Simulation summary

Within PBEsol ΔSCF on r2SCAN+rVV10 geometries, a Si atom (in Cl2HOSi; bonded to O and 2 Cl, and to O of the surface) of the adsorbed product of the step O-SiCl3* + H2O → O-SiCl2(OH)* + HCl (earlier: SiCl4 binds at O-H and loses Cl as HCl) on OH-terminated amorphous SiO2 (4.1 OH nm⁻²) (adsorption density 0.69 nm⁻²) (remark: not checked against measurements; one small patch, and a learned potential made the glass; the surface is metastable, as it has a lower form; the product may have lower forms) is found to have a core-level Si 2p3/2 binding-energy shift (relative to Si bonded to 4 Cl in gaseous SiCl4) of -1.15 eV. Within RPBE ΔSCF on r2SCAN+rVV10 geometries, a Si atom (in Cl2Si; bonded to 2 Cl, and to O and Ru of the surface) of reacted SiHCl3 (split into Cl2Si (on O and Ru), H (on Ru) and Cl (on Ru)) on O(2×2)/Ru(0001) surface with hcp-site O at 1/4 ML coverage (adsorption density 0.99 nm⁻²) (remark: not checked against measurements; other products may be lower) is found to have a core-level Si 2p3/2 binding-energy shift (relative to Si bonded to H and 3 Cl in gaseous SiHCl3, after adding the adsorbate-free surface's work function) of -3.67 eV.